monoclinic K2MgGeS4(100) surface (C2, no. 5), 7.1 Å film / PBEsol / calculated VBM–CBM gap 2.7 eV